Calculated properties

1. SnPb2Si13 (P-42m), on the lattice of SnGe2Si13: MACE-MPA-0 (machine-learned potential) Hill-averaged shear modulus GH 26.19 GPa, polycrystalline Young's modulus (Hill) 72.68 GPa, second-order elastic constant C11 131.9 GPa, second-order elastic constant C12 92.86 GPa, second-order elastic constant C13 96.72 GPa, second-order elastic constant C33 132.9 GPa
2. Cu2HgSiS4 (I-42m), at 2 GPa: HSE06 hybrid DFT a 5.432 angstrom, c 10.31 angstrom, volumetric mass density 5.281 g/cm^3, nearest-neighbor distance averaged over all atoms 2.226 angstrom, shortest Hg–X distance (X in the first shell) 2.547 angstrom, longest Hg–X distance (X = first-shell neighbor) 2.547 angstrom [experiment: Cu2HgSiS4 (orthorhombic, Pmn21) at ambient pressure: density 5.2271 g/cm³ (X-ray density)]
3. HgLi2S2Se2Sn (Fmm2): revTPSS formation enthalpy -0.7 eV per atom
4. Ga5Mn2Sc (I4/mmm), spin-restricted: DFT (PBEsol) mean density of states in a window of roughly ±0.4 eV centred on EF 1.100 states/eV per atom, energy referenced to the solution from a ferromagnetic initial guess 459.6 meV per Mn atom
5. cadmium tin diphosphide chalcopyrite, (001) biaxial strain, ε = -3%: HSE06 hybrid DFT a 5.754 angstrom, c 11.96 angstrom, volumetric mass density 4.914 g/cm^3, nearest-neighbor distance averaged over all atoms 2.513 angstrom, shortest Cd–X distance (X in the first shell) 2.550 angstrom, longest Cd–X distance (X = first-shell neighbor) 2.550 angstrom [experiment: unstrained CdSnP2 (I-42d): a = 5.9 Å; unstrained CdSnP2 (chalcopyrite, I-42d): density 4.85 g/cm³ (298 K, X-ray)]
6. MgY2 (I4/mmm), (100) biaxial strain, ε = +1.5%: mTASK mean density of states in a window of roughly ±0.2 eV centred on EF 0.845 states/eV per atom, mean carrier speed at the Fermi energy 3.092 10⁵ m/s
7. MgCu2SiS4 (Pmn21): GLLB-SC CBM effective mass 0.26 m₀
8. Co2Ge4Ni2Ti3Zr (Pm), external pressure of 3 GPa: r²SCAN+rVV10 mean density of states in a window of roughly ±0.4 eV centred on EF 0.672 states/eV per atom
9. BaNbAs2O8 (P-3m1): r2SCAN meta-GGA mean atomic volume 16 Å^3/atom
10. Co3Hf2Mn (R-3m): DFT (PBEsol) mean atomic volume 13 Å^3/atom
11. AgLa2Mg4Pt (Amm2): N12 mean density of states in a window of roughly ±0.2 eV centred on EF 0.573 states/eV per atom
12. CdHgSe3Zn (Imm2): r2SCAN meta-GGA Debye characteristic temperature from elastic data 187.9 K
13. Co6IrPt (P-6m2): DFT-LDA orbital magnetic moment μL of the most magnetic species 0.079 μ_B, ν_VRH 0.291, polycrystalline P-wave velocity 5.577 km/s, polycrystalline shear wave velocity 3.025 km/s, Debye characteristic temperature from elastic data 450.3 K
14. Al5GaInN7 (R3m): r²SCAN+SOC hole effective mass (harmonic mean over directions) 0.776 m₀
15. CmSi2 (I41/amd): HISS magnetization M 2.3 μB per atom
16. As2F2O6Zr (P-3m1), -1.2% uniaxial deformation along [0001]: HSE06+D3 mean atomic volume 15 Å^3/atom